First-principles data

compound & space group & system & functional & remark & result \\
\hline
cubic Pd & Fm-3m, cubic & (111) facet, 11.4-Å-thick slab & PBE & - & mean nearest-neighbour (NN) spacing 2.781 Å; film thickness (nucleus to nucleus) 9.080 Å; minimum distance between any two atoms 2.777 Å \\
orthorhombic Zn5S3SeTe & Imm2, orthorhombic & (100) facet, 5.9-Å-thick slab & PBEsol & - & mean nearest-neighbour (NN) spacing 2.338 Å; film thickness (nucleus to nucleus) 4.675 Å; minimum distance between any two atoms 2.275 Å \\
tetragonal CaMnSn & P4/nmm, tetragonal & (100) facet, 11.1-Å-thick slab & PBEsol & not the ground state & mean nearest-neighbour (NN) spacing 2.809 Å; film thickness (nucleus to nucleus) 9.017 Å; minimum distance between any two atoms 2.634 Å \\
collapsed tetragonal CaFe2As2 & - & (100) facet, 5.9-Å-thick slab & PBEsol & doubtful & mean nearest-neighbour (NN) spacing 2.414 Å; film thickness (nucleus to nucleus) 4.130 Å; minimum distance between any two atoms 2.216 Å \\
ZnSe & - & (110) film, about 12 Å thick, with S for the outermost Se & PBE & - & mean nearest-neighbour (NN) spacing 2.390 Å; thickness d from the bottommost to the topmost atom 10.10 Å; distance from a substituted site to the nearest host atom in the film 2.318 Å \\
tetragonal SrCuZnGe2 & I-4m2, tetragonal & (100) facet, 6.3-Å-thick slab & PBEsol & - & mean nearest-neighbour (NN) spacing 2.600 Å; film thickness (nucleus to nucleus) 4.696 Å; minimum distance between any two atoms 2.433 Å \\
orthorhombic BaSrBi & Imm2, orthorhombic & (100) facet, 10.3-Å-thick slab & PBEsol & - & mean nearest-neighbour (NN) spacing 3.424 Å; film thickness (nucleus to nucleus) 9.157 Å; minimum distance between any two atoms 3.242 Å \\
orthorhombic Ti3Sn & - & (001) facet, 9.4-Å-thick slab & PBEsol & - & mean nearest-neighbour (NN) spacing 2.753 Å; film thickness (nucleus to nucleus) 7.585 Å; minimum distance between any two atoms 2.718 Å \\